{"formula": "lone Ta in HfO2 at Δμ(O) = −4 eV", "xc": "VASP (HSE06 single points, Freysoldt)", "remark": "Fermi level 2 eV below the conduction edge", "formation energy [eV]": -0.171}